DFT results

According to HISS, Ga substituting for Ge (5-fold site) in CaZn4Ge3 (space group P4/mmm) (1 in 12) has a density of states within about 0.4 eV of the Fermi level of 0.132 states/eV per atom.
At the hybrid DFT (HSE06) level, neutral interstitial lanthanum (La_i) in La2Y3ScTe6 (space group P-1) (36-atom cell) shows a density of states within about 0.4 eV of the Fermi level of 0.546 states/eV per atom.